the FePdSb₄(010) surface (P2₁/c) (d_slab = 12.7 Å) was studied in r2SCAN meta-GGA, where its average nearest-neighbor distance equals 2.533 Å, its slab thickness d between the centres of the outermost atoms equals 10.45 Å and its shortest interatomic contact equals 2.410 Å. the Cd₂OSe(100) surface (Cmc2₁) (d_slab = 5.6 Å) was studied in r2SCAN meta-GGA, where its average nearest-neighbor distance equals 2.237 Å, its slab thickness d between the centres of the outermost atoms equals 4.292 Å and its shortest interatomic contact equals 2.003 Å. Within r2SCAN meta-GGA, the (100) surface of HfCo2B2 (I4/mmm) (3.4 Å film) is found to have an average nearest-neighbor distance of 1.977 Å, a slab thickness d between the centres of the outermost atoms of 1.818 Å and a shortest interatomic contact of 1.776 Å. The (11-20) surface of Co4NiCu2 (R-3m) (4.9 Å film) was studied in DFT (PBEsol), where its average nearest-neighbor distance equals 2.368 Å, its slab thickness d between the centres of the outermost atoms equals 3.660 Å and its shortest interatomic contact equals 2.332 Å.